{"formula": "tetragonal PdCu3Au4", "sg": "No. 123", "xc": "DFT (r2SCAN)", "mass density [g/cc]": 15.08, "energy relative to competing phases [meV/atom]": 10, "E_coh [eV atom⁻¹]": 3.76, "density of states at the Fermi level [per eV per atom]": 0.30}